According to r2SCAN+rVV10, the Mo(110)/Ta2O5(111) (B-type pentoxide structure) interface (remark: this method failed a lab check: a work of adhesion's change between two substrates) has a separation work of 1.88 J m⁻², a work of adhesion (capped at twice the metal surface energy) of 1.88 J m⁻² and an equilibrium wetting angle θ_eq of 116 degrees.